First-principles data

Al6N5P (space group Cm) was studied in PET-OMat-S (machine-learned potential), where its bulk modulus equals 156 GPa.

A sheet of AlVSe4 (+1.5% biaxial strain in its plane) was studied in PET-OMAD-S (machine-learned potential), where its energy relative to the unstrained cell equals 3.184 meV/atom and its mean in-plane stress, positive in tension equals 0.976 N/m.

K2TaNbO6 (space group P4/mmm) was studied in GW (G₀W₀@PBE), where its theoretical smallest direct gap equals 3.068 eV.

Sc3GaAl2N6 (space group Cm) was studied in r2SCAN meta-GGA, where its energy of formation equals -1.5 eV per atom.

gallium nitride (-0.5% uniaxial strain along [0001]) was studied in DFT (PBEsol), where its lowest optical phonon at the zone centre (negative if imaginary) equals 136.2 cm⁻¹, its mean electronic relative permittivity equals 5.838 and its long-wavelength refractive index (mean over directions) equals 2.416. Experimentally, unstrained GaN (P63mc) has a refractive index of 2.6 (near the band-gap wavelength). Experimentally, unstrained GaN (wurtzite, P63mc) has an electronic permittivity of 5.47 (300 K).

LiBiZrTiO6 (space group Cm) was studied in DFT (PBEsol) (remark: doubtful: it includes the strain energy of another functional's geometry), where its energy of formation equals -2.5 eV per atom.

Within HSEsol, indium sulfide (space group R-3m) is found to have a theoretical smallest direct gap of 1.674 eV. Measurements on In2S3 (β, tetragonal, spinel type, I41/amd) find a smallest direct gap of 2.03 eV.

Within DFT (PBE), MgZnSSe (space group P3m1) (+1% biaxial strain in the (0001) plane) is found to have a volume of 24 Å³ per atom.

Sn4ZnS5 (space group I4/mmm) (at 1.5 GPa) was studied in r2SCAN+rVV10, where its change in volume equals -3.855 %.

Within DFT (PBEsol), Na3AlCSe (space group Ima2) (-1% biaxial strain in the (001) plane) is found to have a mean electron mass of 0.17 electron masses.

Na2ZnS2 (space group P21/c) was studied in SevenNet-l3i5 (machine-learned potential), where its volume equals 22 Å³ per atom.

TiWN2 (space group P-6m2) (+2% biaxial strain in the (0001) plane) was studied in SevenNet-l3i5 (machine-learned potential) (remark: doubtful: it relaxed to a cell whose proportions differ from the given one's by over 8%), where its volume equals 10 Å³ per atom.